* amorphous In-Ga-Zn-O (In:Ga:Zn = 1:4:1), O atom (bonded to 3 In; 2.68 Å from the defect) at interstitial H (charge -1; as H on metal; nearest metals In at 1.7 Å, Ga at 2.6 Å, In at 2.7 Å, Ga at 2.8 Å and Zn at 2.8 Å): r²SCAN (remark: such values missed their lab check; a learned potential made the glass; usually not the lowest form at this charge; the sign means little, as η is near 1) ¹⁷O QCC (C_Q) 3.03 MHz, electric field gradient asymmetry parameter 0.96
* amorphous In-Ga-Zn-O (In:Ga:Zn = 5:1:6), O atom (bonded to 1 Ga and 2 Zn; 2.77 Å from the defect) at an O vacancy with one H 2.6 Å away (charge -1; as H on metal; the missing O was bonded to 2 In and 2 Zn; the metals nearest to the vacant site are In at 1.6 Å, In at 1.9 Å, Zn at 2.6 Å, Zn at 2.7 Å and Zn at 2.9 Å): HSE06 on r2SCAN geometries (remark: such values missed their lab check; a learned potential made the glass; it may ionize in a larger cell; metals trap two of the electrons, and in HSE06 such forms are almost never as stable as charge +1) ¹⁷O QCC (C_Q) 3.78 MHz
* amorphous In-Zn oxide (In:Zn = 1:1), O atom (bonded to 1 In and 3 Zn; 3.10 Å from the defect) at interstitial H (charge +1; as a hydroxyl; nearest metals Zn at 2.5 Å, Zn at 2.5 Å, In at 2.6 Å, Zn at 2.9 Å and Zn at 2.9 Å): r²SCAN (remark: such values missed their lab check; a learned potential made the glass) ¹⁷O QCC (C_Q) 3.12 MHz, electric field gradient asymmetry parameter 0.36
* In-Ga-O in the amorphous phase (In:Ga at. ratio 2:1), O atom (bonded to 3 In and 1 Ga; 3.13 Å from the defect) at an O vacancy holding one H (charge +1; as H on metal; the missing O was bonded to 2 In and 1 Ga; nearest metals Ga at 1.9 Å, In at 2.3 Å, In at 2.6 Å, In at 3.2 Å and In at 3.4 Å): LAK on r2SCAN geometries (remark: such values missed their lab check; a learned potential made the glass) ¹⁷O QCC (C_Q) 2.88 MHz
* amorphous In-Ga-Zn-O (In:Ga:Zn = 3:2:1), O atom (bonded to 2 In and 2 Ga at 1.91 to 2.28 Å), sample 3, generated by quenching, no defect introduced: LAK on r2SCAN geometries (remark: such values missed their lab check; a learned potential made the glass; the sign means little, as η is near 1) ¹⁷O QCC (C_Q) 2.32 MHz
* In-Zn-O in the amorphous phase (In:Zn at. ratio 5:1), O atom (bonded to 3 In and 1 Zn; 3.11 Å from the defect) at an O vacancy holding one H (charge +1; as H on metal; the missing O was bonded to 3 In; nearest metals In at 1.9 Å, In at 2.0 Å, In at 2.1 Å, Zn at 3.5 Å and In at 3.5 Å): LAK on r2SCAN geometries (remark: such values missed their lab check; a learned potential made the glass) ¹⁷O QCC (C_Q) 1.00 MHz
* amorphous In-Ga oxide (In:Ga = 1:5), O atom (bonded to 3 In and 1 Ga; to 2 In and 1 Ga without the defect; 3.16 Å from the defect) at an O vacancy holding one H (charge -1; as H on metal; the missing O was bonded to 1 In and 2 Ga; nearest metals Ga at 1.7 Å, In at 1.9 Å, Ga at 2.1 Å, Ga at 3.1 Å and Ga at 3.6 Å): LAK on r2SCAN geometries (remark: such values missed their lab check; a learned potential made the glass; metals trap two of the electrons, and in HSE06 such forms are almost never as stable as charge +1) ¹⁷O QCC (C_Q) -3.53 MHz
* In-Ga-O in the amorphous phase (In:Ga at. ratio 1:2), O atom (bonded to 3 Ga; 2.76 Å from the defect) at an O vacancy (charge 0; the missing O was bonded to 2 In and 1 Ga; nearest metals Ga at 1.5 Å, In at 1.8 Å, In at 2.3 Å, Ga at 3.4 Å and Ga at 3.4 Å): LAK on r2SCAN geometries (remark: such values missed their lab check; a learned potential made the glass) ¹⁷O QCC (C_Q) 5.97 MHz
* amorphous In-Ga-Zn-O (In:Ga:Zn = 2:3:1), O atom (bonded to 3 In and 1 Zn; 3.15 Å from the defect) at an O vacancy holding one H (charge +1; as H on metal; the missing O was bonded to 2 In and 2 Ga; nearest metals In at 2.1 Å, Ga at 2.2 Å, Ga at 2.4 Å, In at 2.5 Å and Zn at 2.9 Å): r²SCAN (remark: such values missed their lab check; a learned potential made the glass) ¹⁷O QCC (C_Q) -2.74 MHz, electric field gradient asymmetry parameter 0.85
* Ga-Zn-O in the amorphous phase (Ga:Zn at. ratio 5:1), O atom (bonded to 2 Ga and 2 Zn; to 2 Ga and 1 Zn without the defect; 2.83 Å from the defect) at an O vacancy holding one H (charge -1; as H on metal; the missing O was bonded to 3 Ga; nearest metals Ga at 1.8 Å, Ga at 1.8 Å, Ga at 2.5 Å, Ga at 3.4 Å and Ga at 3.7 Å): HSE06 on r2SCAN geometries (remark: such values missed their lab check; a learned potential made the glass; metals trap two of the electrons; the sign means little, as η is near 1) ¹⁷O QCC (C_Q) -3.26 MHz
* amorphous In-Ga-Zn oxide (In:Ga:Zn = 1:1:4), O atom (bonded to 4 Zn; 3.03 Å from the defect) at an O vacancy (charge 0; the missing O was bonded to 4 Zn; nearest metals Zn at 1.6 Å, Zn at 1.7 Å, Zn at 1.8 Å, Zn at 1.8 Å and Ga at 3.5 Å): LAK on r2SCAN geometries (remark: such values missed their lab check; a learned potential made the glass) ¹⁷O QCC (C_Q) 3.01 MHz
* amorphous In-Ga-Zn oxide (In:Ga:Zn = 2:1:3), O atom (bonded to 4 Zn; 3.04 Å from the defect) at interstitial H (charge -1; as H on metal; nearest metals Zn at 1.7 Å, Ga at 1.8 Å, In at 2.6 Å, Ga at 3.0 Å and Zn at 3.0 Å): r²SCAN (remark: such values missed their lab check; a learned potential made the glass; usually not the lowest form at this charge) ¹⁷O QCC (C_Q) -1.76 MHz, electric field gradient asymmetry parameter 0.77
* In-Zn-O in the amorphous phase (In:Zn at. ratio 2:1), O atom (bonded to 3 In and 1 Zn; 3.89 Å from the defect) at interstitial H (charge -1; as a hydroxyl; nearest metals Zn at 2.4 Å, In at 2.5 Å, Zn at 2.8 Å, Zn at 2.8 Å and Zn at 2.9 Å): r²SCAN (remark: such values missed their lab check; a learned potential made the glass; it may ionize in a larger cell; metals trap two of the electrons, and in HSE06 such forms are almost never as stable as charge +1; includes a lasting rearrangement of the glass; the sign means little, as η is near 1) ¹⁷O QCC (C_Q) 1.93 MHz, electric field gradient asymmetry parameter 0.90
* In-Zn-O in the amorphous phase (In:Zn at. ratio 1:5), O atom (bonded to 4 Zn; 3.41 Å from the defect) at an O vacancy (charge +2; the missing O was bonded to 4 Zn; nearest metals Zn at 1.7 Å, Zn at 2.4 Å, Zn at 2.7 Å, Zn at 2.9 Å and In at 3.1 Å): LAK on r2SCAN geometries (remark: such values missed their lab check; a learned potential made the glass; includes a lasting rearrangement of the glass) ¹⁷O QCC (C_Q) 2.72 MHz
* amorphous In-Ga-Zn-O (In:Ga:Zn = 2:1:2), O atom (bonded to 2 In and 1 Ga; 3.19 Å from the defect) at an O vacancy holding one H (charge +1; as H on metal; the missing O was bonded to 1 In, 1 Ga and 1 Zn; nearest metals Ga at 1.9 Å, Zn at 2.2 Å, Zn at 2.7 Å, In at 3.0 Å and Ga at 3.7 Å): HSE06 on r2SCAN geometries (remark: such values missed their lab check; a learned potential made the glass) ¹⁷O QCC (C_Q) 6.00 MHz
* amorphous In-Ga-Zn-O (In:Ga:Zn = 1:3:6), O atom (bonded to 1 Ga and 3 Zn; 3.20 Å from the defect) at an O vacancy with one H 3.6 Å away (charge -1; as H on metal; the missing O was bonded to 4 Zn; the metals nearest to the vacant site are Zn at 1.6 Å, In at 1.6 Å, Zn at 1.9 Å, Zn at 3.3 Å and Zn at 3.5 Å): HSE06 on r2SCAN geometries (remark: such values missed their lab check; a learned potential made the glass; metals trap two of the electrons, and in HSE06 such forms are almost never as stable as charge +1) ¹⁷O QCC (C_Q) 3.41 MHz
* In-Ga-O in the amorphous phase (In:Ga at. ratio 3:1), O atom (bonded to 3 In and 1 Ga; 2.99 Å from the defect) at an O vacancy holding two H (charge 0; as two H on metals; the missing O was bonded to 2 In and 2 Ga; nearest metals Ga at 1.8 Å, In at 2.3 Å, Ga at 2.5 Å, In at 2.6 Å and Ga at 3.5 Å): LAK on r2SCAN geometries (remark: such values missed their lab check; a learned potential made the glass) ¹⁷O QCC (C_Q) -2.99 MHz
* Ga-Zn-O in the amorphous phase (Ga:Zn at. ratio 1:2), O atom (bonded to 1 Ga and 3 Zn; 2.77 Å from the defect) at an O vacancy holding one H (charge -1; as H on metal; the missing O was bonded to 1 Ga and 2 Zn; nearest metals Zn at 1.5 Å, Ga at 1.6 Å, Zn at 1.9 Å, Ga at 3.2 Å and Zn at 3.2 Å): HSE06 on r2SCAN geometries (remark: such values missed their lab check; a learned potential made the glass; metals trap two of the electrons, and in HSE06 such forms are almost never as stable as charge +1) ¹⁷O QCC (C_Q) -3.80 MHz
* amorphous In-Ga-Zn-O (In:Ga:Zn = 3:1:1), O atom (bonded to 3 In and 1 Ga; 3.77 Å from the defect) at interstitial H (charge -1; as a hydroxyl; nearest metals Ga at 2.4 Å, In at 2.5 Å, In at 2.6 Å, Ga at 2.9 Å and In at 3.1 Å): r²SCAN (remark: such values missed their lab check; a learned potential made the glass; it may ionize in a larger cell; metals trap two of the electrons, and in HSE06 such forms are almost never as stable as charge +1; includes a lasting rearrangement of the glass) ¹⁷O QCC (C_Q) 2.33 MHz, electric field gradient asymmetry parameter 0.25
* amorphous Ga2O3, O atom (bonded to 3 Ga; 2.99 Å from the defect) at interstitial H (charge -1; as a hydroxyl; nearest metals Ga at 2.5 Å, Ga at 2.6 Å, Ga at 3.1 Å, Ga at 3.1 Å and Ga at 3.2 Å): HSE06 on r2SCAN geometries (remark: such values missed their lab check; a learned potential made the glass; metals trap two of the electrons; includes a lasting rearrangement of the glass) ¹⁷O QCC (C_Q) 4.99 MHz
* a-InGaZnO4 obtained at a quenching rate of 270 K ps⁻¹, O atom (bonded to 2 In and 1 Ga; to 2 In, 1 Ga and 1 Zn without the defect; 2.64 Å from the defect) at an O vacancy with one H 3.0 Å away (charge -1; as H on metal; the missing O was bonded to 1 In, 1 Ga and 1 Zn; the metals nearest to the vacant site are Zn at 1.6 Å, In at 2.0 Å, Ga at 2.5 Å, Zn at 3.1 Å and Zn at 3.5 Å): r²SCAN (remark: such values missed their lab check; a learned potential made the glass; it may ionize in a larger cell; metals trap two of the electrons, and in HSE06 such forms are almost never as stable as charge +1; includes a lasting rearrangement of the glass) ¹⁷O QCC (C_Q) -2.69 MHz, electric field gradient asymmetry parameter 0.80
* amorphous-phase In2O3, O atom (bonded to 3 In; 3.07 Å from the defect) at an O vacancy with one H 2.6 Å away (charge -1; as H on metal; the missing O was bonded to 4 In; the metals nearest to the vacant site are In at 1.8 Å, In at 2.1 Å, In at 2.3 Å, In at 3.0 Å and In at 3.9 Å): LAK on r2SCAN geometries (remark: such values missed their lab check; a learned potential made the glass; it may ionize in a larger cell; metals trap two of the electrons, and in HSE06 such forms are almost never as stable as charge +1) ¹⁷O QCC (C_Q) 4.73 MHz
* In-Ga-O in the amorphous phase (In:Ga at. ratio 1:1), O atom (bonded to 2 In and 1 Ga; 2.86 Å from the defect) at an O vacancy holding one H (charge +1; as H on metal; the missing O was bonded to 2 In and 2 Ga; nearest metals Ga at 2.1 Å, In at 2.2 Å, Ga at 2.4 Å, In at 2.9 Å and In at 3.4 Å): HSE06 on r2SCAN geometries (remark: such values missed their lab check; a learned potential made the glass; the structure isn't a minimum in HSE06; the sign means little, as η is near 1) ¹⁷O QCC (C_Q) 5.46 MHz
* In-Zn-O in the amorphous phase (In:Zn at. ratio 1:2), O atom (bonded to 3 In and 1 Zn; to 3 In and 2 Zn without the defect; 3.27 Å from the defect) at interstitial H (charge -1; as H on metal; nearest metals Zn at 1.7 Å, In at 2.0 Å, Zn at 2.7 Å, In at 2.8 Å and Zn at 2.9 Å): r²SCAN (remark: such values missed their lab check; a learned potential made the glass; usually not the lowest form at this charge; includes a lasting rearrangement of the glass) ¹⁷O QCC (C_Q) 2.35 MHz, electric field gradient asymmetry parameter 0.20
* amorphous Ga-Zn oxide (Ga:Zn = 2:1), O atom (bonded to 2 Ga and 1 Zn at 1.86 to 1.92 Å), defect-free, quenched sample 5: r2SCAN with semicore states (remark: such values missed their lab check; a learned potential made the glass) ¹⁷O QCC (C_Q) 2.63 MHz
* amorphous In-Ga-Zn-O (In:Ga:Zn = 4:1:1), O atom (bonded to 3 In; 3.80 Å from the defect) at an O vacancy (charge 0; the missing O was bonded to 4 In; nearest metals In at 1.8 Å, In at 2.0 Å, In at 2.4 Å, In at 2.7 Å and In at 3.6 Å): r²SCAN (remark: such values missed their lab check; a learned potential made the glass; it may ionize in a larger cell) ¹⁷O QCC (C_Q) 5.80 MHz, electric field gradient asymmetry parameter 0.16
* Ga-Zn-O in the amorphous phase (Ga:Zn at. ratio 1:5), O atom (bonded to 1 Ga and 3 Zn; 3.40 Å from the defect) at an O vacancy (charge 0; the missing O was bonded to 4 Zn; nearest metals Zn at 1.6 Å, Zn at 1.7 Å, Zn at 1.9 Å, Zn at 2.4 Å and Zn at 3.1 Å): HSE06 on r2SCAN geometries (remark: such values missed their lab check; a learned potential made the glass) ¹⁷O QCC (C_Q) 5.17 MHz
* amorphous In-Ga-Zn-O (In:Ga:Zn = 10:1:1), O atom (of a hydroxyl; neighbours In at 2.14 Å (which has 5 O), In at 2.17 Å (6 O); H at 0.966 Å; 0.97 Å from the defect) at interstitial H (charge +1; as a hydroxyl; nearest metals In at 2.8 Å, Zn at 2.8 Å, In at 2.9 Å, Ga at 3.4 Å and In at 3.7 Å): HSE06 on r2SCAN geometries (remark: such values missed their lab check; a learned potential made the glass; includes a lasting rearrangement of the glass; the sign means little, as η is near 1) ¹⁷O QCC (C_Q) -7.11 MHz, electric field gradient asymmetry parameter 0.94
* amorphous In-Ga-Zn-O (In:Ga:Zn = 1:3:2), O atom (bonded to 1 In and 2 Ga; 3.06 Å from the defect) at an O vacancy holding two H (charge 0; as two H on metals; the missing O was bonded to 1 Ga and 3 Zn; nearest metals Zn at 1.7 Å, Zn at 2.0 Å, Ga at 2.3 Å, Zn at 2.9 Å and Ga at 3.2 Å): LAK on r2SCAN geometries (remark: such values missed their lab check; a learned potential made the glass) ¹⁷O QCC (C_Q) 3.68 MHz
* amorphous In-Ga-Zn-O (In:Ga:Zn = 2:1:1), O atom (bonded to 4 In; 3.75 Å from the defect) at interstitial H (charge -1; as a hydroxyl; nearest metals Zn at 2.6 Å, In at 2.7 Å, In at 3.0 Å, In at 3.1 Å and In at 3.1 Å): LAK on r2SCAN geometries (remark: such values missed their lab check; a learned potential made the glass; metals trap two of the electrons, and in HSE06 such forms are almost never as stable as charge +1; includes a lasting rearrangement of the glass) ¹⁷O QCC (C_Q) 1.23 MHz